Relaxed structures from a DFT study of these cases:
- bulk polar (Pca21) Hf0.5Zr0.5O2; ordered alloy, stress-free
- bulk bcc Mo; stress-free
- a shorted capacitor of polar (Pca21) Hf0.5Zr0.5O2 (001) between Mo(110) electrodes; 8 cation planes thick, ordered alloy, bcc Mo strained to fit the film, single domain

They can include metastable forms, forms that only their symmetry keeps from distorting, and reference structures, such as a clean host or a free molecule. Many lattices were held, and may come from another functional. Learned potentials proposed many of the starting structures, and made any amorphous part.

A periodic stack of film and electrode (21 Hf, 6 In, 55 Mo, 93 O and 21 Zr atoms), relaxed in r2SCAN+rVV10 with its third lattice vector free:
196
Lattice="5.2453 0 0 0.0046 15.1053 0 -2.3164 2.0293 31.5888" pbc="T T T"
Zr 2.591 2.529 0.019
Hf 5.141 4.988 0.079
O 0.805 1.586 0.581
O 3.422 5.968 0.649
O 3.418 11.016 0.655
O 0.787 11.626 0.724
O 3.482 0.953 0.771
O 0.843 6.595 0.818
O 1.451 3.953 1.116
O 4.085 3.586 1.218
O 4.046 8.571 1.157
O 1.405 9.067 1.174
O 4.047 13.607 1.184
O 1.403 14.106 1.185
Hf 0.208 2.57 2.465
Zr 2.803 4.985 2.491
Hf 0.204 7.672 2.511
Zr 2.82 10.027 2.477
Hf 0.205 12.675 2.486
Zr 2.837 15.002 2.525
O 1.969 1.633 3.135
O 4.606 0.905 3.207
O 4.576 5.96 3.176
O 1.954 6.677 3.212
O 4.596 10.985 3.186
O 1.972 11.723 3.174
O 3.877 3.591 3.72
O 1.227 3.976 3.689
O 3.888 8.631 3.724
O 1.255 9.039 3.735
O 3.91 13.64 3.742
O 1.259 14.055 3.74
Zr 2.49 2.605 5.013
Hf -0.141 4.948 5.005
Zr 2.488 7.649 5.04
Hf -0.139 9.984 5.023
Zr 2.488 12.672 5.043
Hf -0.127 15.011 5.034
O 3.335 0.875 5.659
O 0.715 1.624 5.69
O 3.349 5.918 5.676
O 0.711 6.657 5.702
O 3.342 10.945 5.68
O 0.71 11.695 5.699
O 1.412 3.991 6.247
O 4.056 3.572 6.259
O 4.057 8.607 6.274
O 1.407 9.025 6.275
O 4.054 13.641 6.273
O 1.411 14.056 6.272
Hf 0.204 2.626 7.537
Zr 2.826 4.962 7.55
Hf 0.205 7.652 7.553
Zr 2.828 9.99 7.563
Hf 0.199 12.686 7.551
Zr 2.822 15.035 7.554
O 4.603 0.905 8.196
O 1.969 1.663 8.186
O 4.599 5.94 8.224
O 1.974 6.692 8.197
O 4.601 10.971 8.223
O 1.977 11.727 8.182
O 3.901 3.579 8.796
O 1.256 4 8.794
O 3.907 8.611 8.808
O 1.26 9.028 8.81
O 3.901 13.651 8.79
O 1.257 14.066 8.792
Zr 2.475 2.621 10.083
Hf -0.141 4.943 10.078
Zr 2.488 7.65 10.096
Hf -0.137 9.971 10.086
Zr 2.487 12.677 10.07
Hf -0.14 15.024 10.058
O 3.319 0.871 10.677
O 0.693 1.635 10.733
O 3.338 5.91 10.722
O 3.335 10.945 10.719
O 0.702 11.708 10.71
O 0.71 6.661 10.752
O 4.044 3.571 11.333
O 1.394 3.995 11.332
O 4.052 8.602 11.342
O 1.411 9.031 11.342
O 4.041 13.651 11.308
O 1.395 14.06 11.31
Hf 0.197 2.618 12.611
Zr 2.823 4.969 12.612
Hf 0.216 7.644 12.613
Zr 2.846 10.008 12.626
Hf 0.186 12.685 12.56
Zr 2.802 15.048 12.569
O -0.675 0.894 13.239
O 1.977 1.673 13.196
O -0.609 10.962 13.228
O 1.956 11.738 13.22
O -0.653 5.945 13.299
O 1.985 6.701 13.258
O 3.866 13.647 13.839
O 3.904 3.571 13.871
O 1.263 4.019 13.873
O 3.946 8.607 13.872
O 1.289 9.04 13.875
O 1.223 14.061 13.852
Hf -0.111 9.958 15.149
Zr 2.404 12.727 15.124
Hf -0.226 14.958 15.107
Zr 2.42 2.659 15.161
Hf -0.193 4.885 15.176
Zr 2.509 7.715 15.163
O 0.748 1.537 15.63
O 3.4 11.025 15.595
O 3.551 6.131 15.915
O 0.922 6.479 15.863
O 3.439 16.123 15.912
O 0.822 11.576 15.957
O 3.813 3.672 16.41
O 1.193 3.887 16.445
O 4.005 8.722 16.433
O 1.361 8.951 16.434
O 3.863 13.64 16.394
O 1.221 14.077 16.421
In -0.17 2.304 17.43
In 2.465 5.185 17.522
In 2.743 10.221 17.483
In 0.059 7.494 17.568
In 0.036 12.682 17.675
In 2.676 15.015 17.656
O 2.449 2.928 18.831
O -0.335 4.339 18.877
O 0.33 9.764 18.899
Mo 3.446 1.478 19.961
Mo 0.73 2.911 20.036
Mo -0.841 11.138 19.981
Mo 3.203 4.3 20.13
Mo 0.292 5.772 20.126
Mo 2.62 7.041 20.094
Mo 2.023 9.823 20.126
Mo 1.673 12.596 20.149
Mo -1.259 13.883 20.071
Mo 1.064 15.225 20.105
Mo -0.359 8.387 20.207
Mo 2.123 2.263 22.228
Mo 1.611 4.986 22.249
Mo 3.034 11.851 22.234
Mo 0.162 13.21 22.21
Mo 2.571 14.615 22.21
Mo -0.273 15.988 22.186
Mo -0.751 3.613 22.256
Mo -1.249 6.366 22.281
Mo 1.176 7.772 22.274
Mo 3.52 9.136 22.28
Mo 0.64 10.483 22.295
Mo 0.677 2.932 24.436
Mo 3.067 4.3 24.448
Mo 0.219 5.685 24.434
Mo -0.767 11.177 24.431
Mo 1.626 12.548 24.424
Mo -1.238 13.922 24.389
Mo 1.138 15.291 24.384
Mo -1.706 16.665 24.399
Mo 2.592 7.056 24.461
Mo -0.298 8.423 24.473
Mo 2.089 9.806 24.477
Mo 2.081 2.249 26.599
Mo -0.765 3.637 26.621
Mo -1.258 6.327 26.626
Mo 1.128 7.712 26.65
Mo 0.171 13.219 26.579
Mo 2.602 14.608 26.576
Mo -0.27 15.959 26.565
Mo 1.617 4.946 26.661
Mo -1.702 9.157 26.673
Mo 0.659 10.497 26.651
Mo 3.031 11.864 26.652
Mo 1.111 15.194 28.617
Mo -1.624 16.718 28.622
Mo 2.631 7.046 28.724
Mo -0.185 8.369 28.675
Mo 1.587 12.63 28.711
Mo 0.143 5.548 28.826
Mo -1.321 13.897 28.821
Mo 0.685 2.821 28.865
Mo 2.899 4.144 28.877
Mo 2.057 9.692 28.897
Mo -0.762 11.366 28.851
O -0.957 7 30.09
O 1.857 5.732 30.21
O 1.086 11.2 30.205
O -1.572 15.494 30.327
O -1.65 10.356 30.408
O 1.02 16.334 30.37
Zr 0.131 14.732 31.547
Hf 2.767 17.005 31.525
Zr 0.146 9.67 31.555
Hf 2.774 12.018 31.564

A periodic stack of film and electrode (21 Hf, 6 In, 55 Mo, 93 O and 21 Zr atoms), relaxed in r2SCAN+rVV10 with its third lattice vector free:
196
Lattice="5.2453 0 0 0.0046 15.1053 0 2.4464 -4.5917 31.7866" pbc="T T T"
In 2.577 2.466 0.125
O 3.529 0.713 0.746
O 4.273 13.011 0.712
O 1.327 6.428 0.811
O 0.912 1.436 0.977
O 4.087 3.722 0.995
O 3.98 6.445 0.958
O 1.426 11.43 0.953
O 1.639 8.857 1.057
O 4.223 9.147 1.122
O 1.479 3.949 1.186
O 1.465 13.984 1.161
Hf 0.202 7.599 2.14
Zr 2.756 5.275 2.216
Zr 2.564 0.159 2.424
Hf 5.347 2.76 2.388
Zr 2.613 10.096 2.417
Hf 0.202 12.713 2.364
O 4.343 11.205 3.138
O 4.31 1.245 3.27
O 1.76 6.663 3.314
O 1.677 1.668 3.4
O 4.401 6.344 3.387
O 1.711 11.639 3.43
O 3.7 13.846 3.486
O 3.657 3.903 3.598
O 0.996 9.056 3.559
O 1.007 4.068 3.722
O 1.049 14.126 3.661
O 3.599 8.923 3.775
Hf 5.032 10.165 4.841
Hf 5.024 0.183 4.864
Zr 2.406 2.865 4.913
Hf 5.014 5.189 4.922
Zr 2.398 7.758 4.931
Zr 2.431 12.851 4.929
O 3.299 1.177 5.693
O 3.322 6.211 5.846
O 0.658 11.768 5.775
O 0.702 1.707 5.858
O 0.685 6.744 5.871
O 3.388 11.272 5.856
O 4.025 13.909 6.084
O 4.011 3.823 6.209
O 1.404 9.156 6.207
O 1.359 14.165 6.183
O 1.388 4.144 6.258
O 4.071 8.884 6.284
Zr 2.648 0.205 7.355
Hf 5.29 12.849 7.403
Hf 5.355 2.862 7.465
Zr 2.717 5.19 7.516
Hf 5.357 7.828 7.518
Zr 2.721 10.152 7.459
O 1.765 11.817 8.149
O 4.399 1.236 8.206
O 1.755 1.76 8.344
O 1.853 6.857 8.338
O 4.456 6.23 8.382
O 3.725 -1.123 8.562
O 1.113 -0.962 8.701
O 4.253 11.439 8.708
O 3.763 3.831 8.785
O 1.126 4.185 8.807
O 1.113 9.21 8.84
O 3.764 8.899 8.866
Hf 5.063 0.204 9.813
Zr 2.574 12.778 9.798
Zr 2.393 2.811 10.031
Hf 5.005 5.138 10.074
Zr 2.404 7.785 10.103
Hf 5.033 10.116 10.139
O 3.302 1.127 10.707
O 1.007 11.673 10.68
O 5.921 1.735 10.813
O 3.261 6.108 10.874
O 5.874 6.807 10.856
O 4.125 -1.191 11.036
O 1.49 -1.036 11.178
O 3.993 3.742 11.346
O 1.336 4.126 11.361
O 3.972 8.787 11.434
O 1.367 9.139 11.48
O 3.797 11.374 11.505
Hf 5.416 12.813 12.193
Zr 2.782 0.077 12.4
Hf 5.37 2.713 12.565
Zr 2.754 5.029 12.644
Hf 5.372 7.706 12.674
Zr 2.779 10.03 12.778
O 4.55 0.968 13.209
O 1.905 1.727 13.224
O 1.886 6.754 13.339
O 1.445 11.576 13.311
O 4.531 5.99 13.376
O 3.835 -1.424 13.596
O 1.204 -1.023 13.663
O 3.808 3.593 13.896
O 1.165 4.03 13.92
O 3.878 8.634 13.991
O 1.174 9.032 14.099
O 3.817 11.139 14.368
Zr 2.414 12.696 14.764
Hf 5.006 -0.114 14.938
Zr 2.342 2.586 15.098
Hf 4.963 4.898 15.179
Zr 2.36 7.533 15.228
Hf 5.034 9.886 15.387
O 3.217 0.791 15.592
O 5.834 1.565 15.671
O 3.147 5.768 15.765
O 5.808 6.608 15.884
O 1.302 11.363 16.017
O 1.29 -1.153 16.151
O 3.965 -1.566 16.317
O 3.879 3.43 16.482
O 6.419 3.917 16.492
O 3.841 8.527 16.522
O 6.534 8.839 16.737
O 4.239 10.976 17.073
Hf 5.524 12.56 17.341
Zr 2.714 -0.114 17.448
Hf 5.323 2.424 17.605
Zr 2.695 4.669 17.737
Hf 5.256 7.509 17.757
Zr 2.715 9.891 17.814
O 4.599 0.581 18.01
O 1.97 1.719 17.984
O 4.019 6.045 18.223
O 6.622 6.147 18.577
O 6.579 -1.234 18.68
O 1.449 11.315 18.744
Mo 4.682 0.554 20.107
Mo 2.013 2.087 20.08
Mo 5.325 -2.171 20.314
Mo 4.315 3.34 20.285
Mo 6.638 4.705 20.265
Mo 3.945 6.079 20.32
Mo 6.483 7.466 20.299
Mo 3.604 8.81 20.338
Mo 5.858 10.046 20.261
Mo 2.999 11.612 20.333
Mo 2.457 -0.76 20.379
Mo 6.803 -2.868 22.432
Mo 3.949 -1.466 22.423
Mo 6.289 -0.065 22.374
Mo 3.42 1.288 22.378
Mo 5.816 2.62 22.36
Mo 2.94 4.016 22.402
Mo 5.351 5.393 22.422
Mo 2.491 6.757 22.445
Mo 2.021 9.512 22.446
Mo 4.443 10.881 22.422
Mo 4.888 8.116 22.465
Mo 2.979 -3.54 24.598
Mo 5.368 -2.155 24.58
Mo 2.505 -0.767 24.575
Mo 4.873 0.597 24.589
Mo 2.016 1.965 24.561
Mo 4.383 3.324 24.582
Mo 6.766 4.688 24.59
Mo 3.911 6.058 24.624
Mo 6.307 7.434 24.628
Mo 3.447 8.815 24.63
Mo 5.828 10.17 24.608
Mo 6.816 -2.875 26.752
Mo 3.918 -1.515 26.765
Mo 6.317 -0.086 26.772
Mo 3.454 1.264 26.77
Mo 5.849 2.667 26.78
Mo 2.933 4 26.789
Mo 5.327 5.368 26.776
Mo 2.446 6.715 26.812
Mo 4.838 8.102 26.834
Mo 7.264 9.484 26.799
Mo 4.42 10.856 26.812
Mo 5.475 -2.216 28.849
Mo 2.618 -0.804 28.924
Mo 4.946 0.628 28.854
Mo 4.329 3.207 28.853
Mo 6.254 7.458 28.904
Mo 2.894 -3.665 29.013
Mo 7.273 1.933 28.971
Mo 3.855 6 28.97
Mo 3.242 8.751 28.988
Mo 5.673 10.124 28.976
Mo 6.722 4.668 29.073
O 4.667 -3.558 30.141
O 4.43 -0.877 30.144
O 7.11 -2.23 30.174
O 5.56 6.064 30.215
In 5.327 3.151 31.522
In 4.916 8.25 31.465
In 2.501 0.478 31.583
In 2.776 5.47 31.572
In 7.662 10.351 31.651
